When FePO4·H2O (C2/c) is calculated with r2SCAN+U, the m* of holes at 19° from the c-axis is 1.7 m0, the mh* (∥ b) is 2.5 m0 and the valence-band hole effective mass at an angle of 19° to the reciprocal axis a* is 5.8 m0. When the barium praseodymium zinc oxide BaPr2ZnO5 (I4/mcm) is calculated with r²SCAN, the effective hole mass parallel to the ab plane is 1.5 m0 and the effective mass of holes in the c direction is 1.5 m0. We ran r²SCAN on IrPS (P21/c) and found that its hole mass mh at 4 degrees from [10−1] is 0.22 m0, its hole mass mh at 4 degrees from [101] is 0.53 m0 and its mh* (∥ b) is 0.89 m0. We ran r2SCAN+U on CaV2O(PO4)2 (Pnma) and found that its mh* (∥ b) is 1.9 m0 and its effective mass of holes in the c direction is 7.0 m0. When SrNb3O7N (Cm) is calculated with r²SCAN, the mh* (∥ b) is 4.0 m0. We ran r²SCAN on Al3O3(PO4) (R3m) and found that its effective hole mass parallel to the ab plane is 3.5 m0 and its effective mass of holes in the c direction is 2.3 m0. We ran r2SCAN+rVV10 on the barium indium selenide Ba5InSe6 (C2/m) and found that its hole mass mh at 6 degrees from [10−1] is 7.7 m0, its hole mass mh at 6 degrees from [101] is 10 m0 and its mh* (∥ b) is 12 m0. When TlTbIn2Cl6 (R3) is calculated with r2SCAN+rVV10, the effective hole mass parallel to the ab plane is 3.8 m0 and the effective mass of holes in the c direction is 1.9 m0. When KNa4CuO2Se (P4/mmm) is calculated with r²SCAN, the effective hole mass parallel to the ab plane is 12 m0 and the effective mass of holes in the c direction is 4.2 m0. We ran r²SCAN on the lithium cadmium ruthenium fluoride LiCdRuF6 (P-31c) and found that its effective hole mass parallel to the ab plane is 15 m0 and its effective mass of holes in the c direction is 26 m0. When Cs2Pb2S3 (P21/c) is calculated with r2SCAN+rVV10, the mh at 9° to [100] is 0.39 m0, the hole effective mass at 9° from the c* axis is 0.86 m0 and the mh* (∥ b) is 0.91 m0. We ran r2SCAN+rVV10 on TbTmS2Br2 (Pmm2) and found that its mh* (∥ b) is 0.24 m0, its m*h,a is 1.0 m0 and its effective mass of holes in the c direction is 16 m0. We ran r2SCAN+rVV10 on Sr4PSe2Br (P2/m) and found that its mh* (∥ b) is 0.30 m0, its hole mass mh at 2 degrees from [101] is 1.6 m0 and its hole mass mh at 2 degrees from [10−1] is 4.5 m0. We ran r2SCAN+rVV10 on K3H2At3 (P-1) and found that its hole mass mh at 21 degrees from [110] is 1.5 m0, its hole mass mh at 3 degrees from [1−10] is 2.5 m0 and its m* of holes at 10° from the c-axis is 3.1 m0. When C20H22N2O10S2Zn (C2/m) is calculated with r2SCAN+rVV10, the mh* (∥ b) is 2.4 m0 and the m*h,a is 12 m0. We ran r2SCAN+rVV10 on BaGeSe2 (C2/c) and found that its mh* (∥ b) is 1.2 m0, its valence-band hole effective mass at an angle of 12° to the reciprocal axis a* is 1.6 m0 and its m* of holes at 12° from the c-axis is 3.0 m0.